When the (101) surface of BaLa2Ta2N6 [I4/mmm] is calculated with r²SCAN, the γ_surf is 1.05 J/m².
We ran r²SCAN on the (210) surface plane of HgGa2O4 [Fd-3m] (remark: may be polar) and found that its γ_surf is 1.10 J/m².
We ran r2SCAN+D4 on the (11-1) surface plane of C6F8 [P2_1/c] and found that its γ_surf is 0.08 J/m².
We ran r²SCAN on the (11-20) surface plane of Sb3AsTe3 [R3m] and found that its γ_surf is 0.40 J/m².